Calculated properties

Within r2SCAN+rVV10, a Pca2_1 HfO2 (001) slab in vacuum (5 cation layers) (uncapped clean surfaces, c-axis polar, sides named for the polarization inherited from the bulk on cutting) (remark: not checked against measurements; the film left that phase as it relaxed, and what it became depends on the search) is found to have an effective coordination number in cation layer 1, counted from the positively polarized surface of 4.8, an effective coordination number in cation layer 2, counted from the positively polarized surface of 6.1, an effective coordination number in cation layer 3, counted from the positively polarized surface of 6.2, an effective coordination number in cation layer 4, counted from the positively polarized surface of 5.8 and an effective coordination number in cation layer 5, counted from the positively polarized surface of 4.8.